r²SCAN ΔSCF run on monoclinic HfO2 (space group P21/c), interstitial W (W_i), charge +4, atom: W with 7 O at 1.96 to 2.30 Å and 1 Hf at 2.51 Å, part of the defect (remark: such values missed their lab check, which had only other elements; the ground state's spin is unsure) finished: W 4f core-level shift with respect to W_Hf in the +2 charge state = -1.85 eV, W 4f initial-state CLS vs. W_Hf (q = +2) = -1.91 eV, W 4f XPS shift due to final-state effects (referenced to tungsten substituting for hafnium in the +2 charge state) = 0.06 eV